DFT results

Formula  Symmetry  Case  Functional  Result
ScCoRuIn  F-43m  99Ru Mössbauer spectrum  DFT-r2SCAN  isomeric shift of ruthenium referred to Ru metal -0.40 mm/s; electric quadrupole interaction parameter eQV_zz for ruthenium -0.07 mm/s; main component V_zz of the EFG tensor at Ru -0.88 ×10²¹ V/m²; η_Q(Ru) 0.00
orthorhombic Cr4 Si5 Zr2  Ibam, #72  -  DFT-r2SCAN  incompressibility 125 GPa
orthorhombic Cu1 Pt1 S2 Sb1  Cmc2_1, #36  -  DFT-r2SCAN  calculated E_gap with SO coupling 0.00 eV
tetragonal Cu1 Ge4 Ni3 Sr2  P-4m2, #115  -  DFT-r2SCAN  Ni 3d orbital occupancy per atom 8.9; E_F-referenced center of mass of the occupied Ni 3d partial DOS -1.88 eV; Cu 3d orbital occupancy per atom 9.7; E_F-referenced center of mass of the occupied Cu 3d partial DOS -3.41 eV; Ge 4s orbital occupancy per atom 1.6; E_F-referenced center of mass of the occupied Ge 4s partial DOS -8.70 eV
rhombohedral Au8 Bi3 Sr1  R3m, #160  -  DFT-r2SCAN  absorption cross section per unit volume of a small sphere in water from 400 to 700 nm 12 μm²/μm³; absorption cross section per unit volume of a small sphere in water from 700 to 1350 nm 3.5 μm²/μm³
cubic La1 Pd7  Fm-3m, #225  -  DFT-r2SCAN  N(E_F) 0.89 per eV per atom
monoclinic Fe3(PO4)2·4H2O  P2_1/c, #14  -  r2SCAN+U  second-order elastic constant C46 -5.0 GPa
VFeSb  F-43m  -  DFT-r2SCAN  distance between the nearest iron and antimony atoms 2.54 Å; distance between the nearest vanadium and iron atoms 2.54 Å
K3AgHf3S8  R-3m  -  r2SCAN shifted to the HSE06 gap  ordinary-ray index of refraction at a wavelength of 589 nm 2.90; refractive index along the c axis at 589 nm 2.37
hexagonal N2 S1 Y3  P6_3/mmc, #194  -  DFT-r2SCAN  N(E_F) 0.19 per eV per atom
KSnBrF2  P21/m  -  r2SCAN+rVV10  effective mass of electrons 0.77 m₀
LaSc5Ru4  P4/mmm  -  DFT-r2SCAN  ε″ (interband, 3 eV) 13; ε″ (interband, 5 eV) 11
monoclinic F7 La1 Si1  P2_1/c, #14  -  DFT-r2SCAN  effective hole mass parallel to b 7.1 m₀; valence-band hole effective mass at an angle of 11° to a 17 m₀; hole eff. mass (11° from ab-plane normal) 25 m₀
Ca2PdP3  P21/c  -  DFT-r2SCAN  PDOS(E_F) of calcium 3d orbitals per eV per atom of Ca 0.20; PDOS(E_F) of palladium 4d orbitals per eV per atom of Pd 0.31; PDOS(E_F) of phosphorus 3p orbitals per eV per atom of P 0.40
tetragonal Al1 Rh2 Zn1  P4/mmm, #123  -  DFT-r2SCAN  ρλ figure of merit along the worst transport axis 14.1 ×10⁻¹⁶ Ω m²
orthorhombic Cs1 F6 In1 Pb1  Imma, #74  -  DFT-HSE06  calculated direct band gap 5.11 eV; calculated E_gap with SO coupling 4.85 eV; calculated direct band gap with SOC 4.89 eV
monoclinic K1 Ni1 O8 Tc2  C2/m, #12  -  DFT-HSE06  calculated energy gap for one spin direction 4.11 eV
triclinic F7 Fe6 O5  P1, #1  -  r2SCAN+U shifted to the HSE06 gap  calculated onset energy in excess of the band gap E_g 0.03 eV; photon energy hν at the 10 per micron onset of direct absorption 3.11 eV; optical absorption coefficient for vertical transitions at a wavelength of 589 nm 0.30 per μm; ideal solar cell efficiency for a 0.5 μm thick absorber with direct absorption only 11.6 %
orthorhombic S3 Sn1 Sr1  Pnma, #62  -  DFT-r2SCAN  incompressibility 56 GPa
triclinic Ba1 F1 Sb1 Se2  P-1, #2  -  r2SCAN+rVV10  second-order elastic constant C11 70.7 GPa; second-order elastic constant C12 10.1 GPa; second-order elastic constant C13 18.0 GPa; second-order elastic constant C22 54.5 GPa; second-order elastic constant C23 18.7 GPa; second-order elastic constant C33 37.4 GPa
rhombohedral Mn3 Ni1 Ta2  R-3m, #166  -  DFT-r2SCAN  PDOS(E_F) of tantalum 5d orbitals per eV per atom of Ta 1.02; PDOS(E_F) of manganese 3d orbitals per eV per atom of Mn 0.66; PDOS(E_F) of nickel 3d orbitals per eV per atom of Ni 0.74
MgTiAu4  P4/mmm  -  DFT-r2SCAN  V/N 17.2 A^3/atom
trigonal SrBr2·6H2O  P321, #150  -  r2SCAN+rVV10  B/G ratio 2.43; v_l 3.81 km s⁻¹; v_t 1.96 km s⁻¹; mean sound speed 2.20 km s⁻¹; θ_D 293 K; minimum lattice thermal conductivity 0.86 W/(m K)
hexagonal Ca1 O9 P3 Tl1  P-6c2, #188  -  r2SCAN + spin-orbit coupling  r2SCAN gap with SOC 4.56 eV
rhombohedral Np1 O6 Pb2 Sr1  R3, #146  -  DFT-r2SCAN  magnetic moment per atom 0.10 μB/atom
tetragonal Bi1 La5 Rh2  I4/mcm, #140  -  DFT-r2SCAN  saturation magnetic polarisation J_s 0.031 T; spin polarization at E_F -20 %
hexagonal K3 S1 Se2  P-62m, #189  -  r2SCAN+rVV10  effective mass of electrons 0.37 m₀
monoclinic F1 In1 S4 Sb2  C2/m, #12  -  r2SCAN+rVV10  energy above the convex hull 52 meV per atom; E_coh 3.47 eV per atom; D_calc 4.61 g/cm^3; ΔE_f with SOC -0.779 eV per atom
PrOs4Sb12  Im-3  -  DFT-r2SCAN  ε″ (interband, 3 eV) 21; ε″ (interband, 5 eV) 13
trigonal Au1 Co8 Zr3  P3m1, #156  -  DFT-r2SCAN  PDOS(E_F) of zirconium 4d orbitals per eV per atom of Zr 0.74; PDOS(E_F) of cobalt 3d orbitals per eV per atom of Co 1.07; PDOS(E_F) of gold 5d orbitals per eV per atom of Au 0.11
TiFeSi  P-62m  -  DFT-r2SCAN  largest local spin moment inside an integration sphere 2.00 Bohr magnetons
monoclinic Ga2 H12 N3 O12 P3  C2/c, #15  -  DFT-r2SCAN  effective mass of electrons 0.49 m₀